Computed values

compound & theory & remark & dissociation energy at 0 K [eV] \\
\hline
reaction IrClBr⁺(g) → IrCl(g) + Br⁺(g) & ωB97M-V//ωB97X-D3(BJ) & not checked against measurements; includes a large, rough spin-orbit shift; a ground state's spin is unsure & 5.12 \\
gas-phase dissociation AlPhCl2⁺ → AlCl2 + Ph⁺ & ωB97M-V//ωB97X-D3(BJ) & not checked against measurements & 3.06 \\